Calculated properties

ZrSn2SSe5 (P3m1), point defect In_Sn (site 2 of 2), 1 out of 8 | r²SCAN+rVV10 (remark: doubtful: it includes the strain energy of another functional's geometry) | energy of substitution 0.36 eV
ordered Ba0.5Sr0.5F2 (R-3m), (11-20) surface, 6.4-Å-thick slab | PBEsol (remark: doubtful: it includes the strain energy of another functional's geometry) | surface energy per unit area 0.49 J/m2
ordered Sn0.25Ge0.75 (R3m), (11-20) surface, film thickness: 6.3 Å, termination: H | PBEsol | centre-to-centre vertical distance between the film's highest and lowest atoms other than hydrogen 4.271 Å | shortest distance between non-H atoms 2.445 Å
BiSbSe3, sheet | revPBE+D3(BJ) | EA 4.96 eV
Mg2CdO3 (Immm), (010) surface, 4.4-Å-thick slab | PBEsol | computed min. direct gap 1.762 eV
Y3Sc3FeSb2 (Amm2) | PBEsol | average DOS within approximately ±0.4 eV of the Fermi level 1.001 states/eV per atom
HfMoN2 (P-6m2), neutral point defect V_N, 36-atom supercell, referenced to the pure elements | r2SCAN | ΔE_f 0.84 eV
Hf3As2S3 (P-62m), neutral Hf vacancy, 24-atom cell | PBEsol | average DOS within approximately ±0.4 eV of the Fermi level 0.188 states/eV per atom
Cd2Hg2MgZnTe6 (C2) | PBEsol (remark: doubtful: it relaxed to a cell whose proportions differ from the given one's by over 8%) | average volume per atom 33.1 Å³ per atom
BaMgSi (P4/nmm), (100) surface, 6.9-Å-thick slab | rev-vdW-DF2 | vacuum work function 3.31 eV
Bi3SbTe6 (Cm), two-dimensional crystal, number of layers: 1 | HSE06 | computed energy band gap 1.35 eV
Ge5Si (P3m1), (11-20) surface, 4.0 Å film, hydrogen-capped | PBE | valence band maximum below the vacuum level 4.98 eV
ordered Hf0.6Zr0.4N (C2/m), point defect O_N (site 2 of 3), 1 out of 15 | PBEsol | average DOS within approximately ±0.4 eV of the Fermi level 0.312 states/eV per atom
BiSbS3 (R3m), two-dimensional crystal, 3 ML | PBE+D3(BJ) | computed energy band gap 0.51 eV
ordered Mg0.5Cd0.5Te (P3m1), neutral point defect V_Te (next to 3 Cd and 1 Mg), supercell of 36 atoms | r2SCAN | average outward displacement of the defect's nearest neighbors -0.187 Å | largest displacement of a host atom 1.445 Å
MnFeNi2 (I-4m2) | MEAM (force field) (remark: not the ground state) | c44 79.01 GPa
Cd4I3Br3Cl2, sheet | LDA (remark: doubtful: the cell and its end members may not have kept one structure) | ΔE_mix vs. isostructural 2D Cd2I3Cl and 2D Cd2Br3Cl 1.006 meV atom⁻¹
Si4GeC3 (P-43m) | PBE | ρ 3.567 g/cm^3 | mean nearest-neighbour distance 2.005 Å | lattice constant a 4.686 Å | average nearest-neighbor distance around Ge (CN = 4) 2.213 Å | average nearest-neighbor distance around C (CN = 4) 1.975 Å
HfTa2C3 (P-3m1), (10-10) surface, 5.5-Å-thick slab | PBE | mean nearest-neighbour distance 2.045 Å | film thickness (nucleus to nucleus) 4.341 Å | minimum interatomic distance 1.987 Å
NbPS (Immm), (001) surface, 6.0-Å-thick slab | MACE-MPA-0 (machine-learned potential) | surface energy per unit area 1.51 J/m2
In2GaAlSb4 (P3m1) | MACE-MPA-0 (machine-learned potential) | average volume per atom 32.9 Å³ per atom
InGaAl2O6 (R3), neutral point defect V_O (3-fold site), 40-atom supercell, referenced to the pure elements | PBE | ΔE_f 4.82 eV
hexagonal germania, point defect Br_O, 1 out of 18 | PBEsol | computed widest DOS gap near the Fermi level E_F 2.391 eV | computed highest occupied to lowest unoccupied eigenvalue gap 0.000 eV [experiment: undoped GeO2 (hexagonal, quartz type, P3121): band gap = 6.6 eV]
ordered WSe1.5S0.5 (Cm), two-dimensional crystal, 2 ML | HSE06@PBE (remark: doubtful) | valence band maximum below the vacuum level 5.15 eV
CrNi2S4 (Fd-3m) | AM05 | computed energy band gap 0.00 eV
Ti2GeSi3 (C2), (100) surface, 8.4 Å film | PBEsol | average DOS within approximately ±0.2 eV of the Fermi level 0.485 states/eV per atom
Al2InB3N6 (P31m) | PET-MAD-S 1.6 (machine-learned potential) | bulk modulus K 236 GPa
TiS3 (titanium trisulfide), two-dimensional crystal | PBE | EA 5.09 eV
Cd2Sb2Te5 (P-3m1), neutral Te interstitial, 36-atom cell, from the pure elements | PET-OMat-S+D3(BJ) (machine-learned potential) | ΔE_f 1.94 eV
BaZrO3 (barium zirconate) (I4/mcm), (100) surface, 9.0-Å-thick slab | PBE | surface energy per unit area 1.08 J/m2
WC-type molybdenum phosphide | SevenNet-l3i5 (machine-learned potential) | formation energy per atom -0.71 eV per atom
hcp gold (P63/mmc) | r2SCAN | average v_F 13.54 10⁵ m/s